{"formula": "tetradymite-type Bi2SeTe2", "sg": "R-3m", "case": "sheet, 1 layer", "xc": "RPBE+D3(BJ)", "electron affinity [eV]": 4.43}
{"formula": "Ta2AsP", "case": "(11-20) surface slab, thickness ≈ 10 Å, Sb substituted for the outermost As", "xc": "vdW-DF-cx", "electron affinity [eV]": 4.32}